Formula & Symmetry & Functional & Result & experiment \\
\hline
PdAuAl4 & R-3m & r²SCAN & smallest principal plasma frequency ħω_p 7.88 eV; solar absorptance of a flat surface 21 %; quasi-static Q_LSPR (−ε1/ε2) at 633 nm 4.90; reflectivity at 633 nm 90 %; visible light transmission (VLT) at 10 nm film thickness 70 % & - \\
NaHgBi & F-43m & PBEsol, at 300 K with vibrations & atomic volume at 300 K with phonon contributions (PBEsol) 29.06 A^3/atom & - \\
lithium yttrium silicide (LiYSi) & P-6m2 & r²SCAN & volume per atom 19.8 A^3/atom & - \\
potassium copper sulfide (KCu4S3) & P4/mmm & r²SCAN & density ρ 4.68 g/cm3; formation energy with respect to competing phases 3 meV per atom; cohesive energy per atom 3.68 eV/atom; total DOS at the Fermi energy 0.42 per eV per atom & density 4.565 g/cm³ (tetragonal, X-ray density) \\